Calculated properties

Formula & Symmetry & System & Functional & Remark & Result \\
\hline
Ba3O & Cmme & - & r2SCAN+D3(BJ) & - & density of states N(E) averaged over approximately EF ± 0.2 eV 1.067 states/eV per atom \\
Pd5Si & P-62m & - & PBEsol & - & average volume per atom 14.1 Å³/atom \\
Cs2Rb2KCuBi2 & R-3m & - & PBEsol & - & formation energy -0.29 eV/atom \\
WNiCoCu & F-43m & keeping the WRhCoCu lattice & PBEsol & doubtful & density of states N(E) averaged over approximately EF ± 0.2 eV 0.925 states/eV per atom; maximum site-projected spin moment 0.897 μ_B \\